DFT results

DFT-HSE06 gives Na2PbZnF6 in Fm-3m a calculated minimum direct band gap of 5.356 eV.
M06 gives magnesium selenide in P4_2/mnm ((100) in-plane biaxial strain of +0.8%) a calculated minimum direct band gap of 4.381 eV. In the lab, unstrained MgSe (zinc blende, F-43m) shows a band gap of 4.05 eV (300 K).